DFT results

Interstitial Fe in monoclinic HfO2 [P21/c] (charge -1, spin 1/2, about C1 symmetry, nucleus: Hf with 7 O at 2.10 to 2.26 Å and 1 Fe at 2.70 Å, 2.7 Å from the atom with the most spin) was studied in DD-PBE0 on HSE06 geometries, where its spin-up minus spin-down electron count in the atom's Voronoi cell equals -0.083 electrons.
Mg at a substitutional site in Si (silicon) (charge +1, spin 3/2, about Td symmetry, nucleus: Si with 4 Si at 2.33 to 2.36 Å, 3.9 Å from the atom with the most spin, mean of 12 alike) was studied in PBEsol on HSE06 geometries (remark: a mean over unlike nuclei or directions), where its spin-up minus spin-down electron count in the atom's Voronoi cell equals 0.033 electrons.
Within r2SCAN on HSE06 geometries, the complex formed by the H interstitial and C incorporated on the O sublattice in alpha-quartz silica [P3221] (charge 0, spin 1/2, about C1 symmetry, nucleus: Si with 3 O at 1.61 to 1.62 Å and 1 C at 1.80 Å, 1.8 Å from the atom with the most spin, mean of 2 alike) is found to have a spin-up minus spin-down electron count in the atom's Voronoi cell of 0.016 electrons.
Ni incorporated on the Si sublattice in 4H-silicon carbide (4H polytype, charge -1, spin 3/2, on the hexagonal site of Si, about C3v symmetry, nucleus: Si with 4 C at 1.85 to 1.90 Å, 3.08 Å from the atom with the most spin, mean of 3 alike) was studied in PBEsol on HSE06 geometries, where its spin-up minus spin-down electron count in the atom's Voronoi cell equals 0.019 electrons.
The complex formed by the O interstitial and the H interstitial in beta-silicon nitride (charge 0, spin 1/2, about C1 symmetry, nucleus: Si with 4 N at 1.71 to 1.75 Å, 2.94 Å from the atom with the most spin) was studied in PBEsol on HSE06 geometries (remark: this charge is never the stable one), where its spin-up minus spin-down electron count in the atom's Voronoi cell equals 0.005 electrons.
Within r2SCAN on HSE06 geometries, the complex formed by the Si vacancy and the Ge vacancy in zincblende Si0.5Ge0.5 (an ordered alloy, charge -2, spin 1, about Cs symmetry, nucleus: Si with 4 Ge at 2.40 to 2.44 Å, 4.33 Å from the atom with the most spin, mean of 4 alike) is found to have a spin-up minus spin-down electron count in the atom's Voronoi cell of 0.059 electrons.
Cu at a substitutional site in cubic diamond (carbon) (charge -1, spin 1, about C2v symmetry, nucleus: C with 3 C at 1.47 to 1.50 Å and 1 Cu at 1.77 Å, 1.77 Å from the atom with the most spin, mean of 2 alike) was studied in r2SCAN on HSE06 geometries, where its spin-up minus spin-down electron count in the atom's Voronoi cell equals 0.128 electrons.
Within HSE06 hybrid DFT, the complex formed by the F interstitial and a Ge vacancy in Ge (germanium) (at the measured lattice, charge -2, spin 1/2, about C1 symmetry, nucleus: Ge with 3 Ge at 2.47 to 2.54 Å and 1 F at 2.75 Å, 3.24 Å from the atom with the most spin) (remark: probably depends on the cell's size; sensitive to the k-mesh) is found to have a spin-up minus spin-down electron count in the atom's Voronoi cell of 0.135 electrons, a s-orbital spin population in the atom's PAW sphere of 0.050 electrons, a l = 1 component of the spin population in the atom's PAW sphere of 0.047 electrons and an integrated d spin density inside the atomic PAW sphere of 0.001 electrons.